{"formula": "Hf2N (dihafnium nitride)", "sg": "R-3m, No. 166", "xc": "r2SCAN meta-GGA", "DOS at the Fermi level [per eV per atom]": 0.44}
{"formula": "HfVB3", "sg": "Cmcm", "xc": "r2SCAN meta-GGA", "DOS at the Fermi level [per eV per atom]": 0.19}
{"formula": "YNb2Ni9", "sg": "R-3m", "xc": "r2SCAN meta-GGA", "DOS at the Fermi level [per eV per atom]": 0.93}
{"formula": "SrAg2Sn2", "sg": "I4/mmm, No. 139", "xc": "r2SCAN meta-GGA", "DOS at the Fermi level [per eV per atom]": 0.40}
{"formula": "Na3Pu3SnS8", "sg": "R-3m", "xc": "r2SCAN meta-GGA", "DOS at the Fermi level [per eV per atom]": 0.28}
{"formula": "MgAg2Zn9", "sg": "P6/mmm", "xc": "r2SCAN meta-GGA", "DOS at the Fermi level [per eV per atom]": 0.22}
{"formula": "SrLaMg2Rh", "sg": "P4/mmm, No. 123", "xc": "r2SCAN meta-GGA", "DOS at the Fermi level [per eV per atom]": 0.61}
{"formula": "BaLaNi2P2", "sg": "P-3m1, No. 164", "xc": "r2SCAN meta-GGA", "DOS at the Fermi level [per eV per atom]": 0.35}
{"formula": "PtVTe2", "sg": "P21/c, No. 14", "xc": "r2SCAN+rVV10", "DOS at the Fermi level [per eV per atom]": 0.35}
{"formula": "Ca4RuIr2", "sg": "C2/m, No. 12", "xc": "r2SCAN meta-GGA", "DOS at the Fermi level [per eV per atom]": 0.26}
{"formula": "Sn4PSe3", "sg": "P2/c, No. 13", "xc": "r2SCAN+rVV10", "DOS at the Fermi level [per eV per atom]": 0.34}
{"formula": "Cu4AgAl3", "sg": "Pmma, No. 51", "xc": "r2SCAN meta-GGA", "DOS at the Fermi level [per eV per atom]": 0.22}